Calculations on the (111) surface of Fe3As (Pm-3m) (4.1 Å film) with MS-B86bl yield a work function of 4.3 eV. Calculations on the (10-10) surface of Mg2Tl (P-62m) (14.1 Å film) with HSEsol (remark: doubtful) yield a work function of 3.9 eV.